Q: What does DFT (r2SCAN) give for ScNbFeRu (space group P4mm)?
A: The bulk modulus B is 162 GPa.

Q: What does DFT (r2SCAN) give for NiSbS (space group Pmn2₁)?
A: The Ni 3d orbital occupancy per atom is 8.8, the centre of gravity of the occupied Ni 3d states with respect to the Fermi energy is -2.59 eV, the Sb 5s orbital occupancy per atom is 1.8, the centre of gravity of the occupied Sb 5s states with respect to the Fermi energy is -9.67 eV, the Sb 5p orbital occupancy per atom is 3.0 and the centre of gravity of the occupied Sb 5p states with respect to the Fermi energy is -4.15 eV.

Q: What does DFT (r2SCAN) give for La₂PdAu₃Zn₄ (space group P-4m2)?
A: The plasma frequency ωp is 4.22 eV, the rms Fermi velocity ⟨v_F²⟩^(1/2) is 4.70 ×10⁵ m/s, the λ × ρ0 is 14.0 ×10⁻¹⁶ Ω m², the minimum plasma frequency is 3.11 eV, the maximum plasma energy ħω_p is 4.68 eV and the ρλ product along the best axis is 11.1 ×10⁻¹⁶ Ω m².

Task: estimate the DFT (r2SCAN) result for KYHg₂F₈ (space group Pmmm).
Answer: energy separation between the two highest valence bands 0.03 eV

Q: What does DFT (r2SCAN) give for Sr2Pd4ZnSn3 (space group P-4m2)?
A: The Pd 4d orbital occupancy per atom is 9.4, the centre of gravity of the occupied Pd 4d states with respect to the Fermi energy is -3.22 eV, the Zn 3d orbital occupancy per atom is 10, the centre of gravity of the occupied Zn 3d states with respect to the Fermi energy is -7.32 eV, the Sn 5s orbital occupancy per atom is 1.5 and the centre of gravity of the occupied Sn 5s states with respect to the Fermi energy is -7.58 eV.

Q: What does r²SCAN+rVV10 give for ThTe (space group Pm-3m)?
A: The CIELAB lightness is 67, the color coordinate a* is 2, the CIE 1976 b* coordinate is 14 and the chroma C* is 14.

Task: estimate the DFT (r2SCAN) result for Co₃Pt (space group I4/mmm).
Answer: average volume per atom 12.1 A^3/atom

Task: estimate the DFT (r2SCAN) result for Y₂PdPtIn₄ (space group Amm2).
Answer: bulk modulus B 96 GPa

Task: estimate the DFT (r2SCAN) result for La₂Ru₂Cu (space group C2/c).
Answer: La 5d orbital occupancy per atom 2.2, centre of gravity of the occupied La 5d states with respect to the Fermi energy -2.24 eV, La 4f orbital occupancy per atom 0.2, centre of gravity of the occupied La 4f states with respect to the Fermi energy -1.55 eV, Ru 4d orbital occupancy per atom 7.4 and centre of gravity of the occupied Ru 4d states with respect to the Fermi energy -1.94 eV

Q: What does DFT (r2SCAN) give for FeCo4 (space group C2/m)?
A: The average volume per atom is 11.1 A^3/atom.

Q: What does DFT (r2SCAN) give for Sc2TiCo3 (space group Cmmm)?
A: The site-projected magnetic moment of Sc is -0.30 Bohr magnetons and the site-projected magnetic moment of Ti is -0.55 Bohr magnetons.

Q: What does r²SCAN+rVV10 give for GdInTe₂ (space group R-3m)?
A: The density of states effective mass for electrons is 1.7 mₑ, the NC (300 K) is 5.4e+19 cm⁻³, the spacing of the two lowest conduction bands in the spin channel of the CBM is 0.07 eV, the valence-band hole effective mass is 0.24 mₑ, the valence-band density-of-states effective mass is 0.24 mₑ and the effective density of states for holes at room temperature is 3e+18 cm⁻³.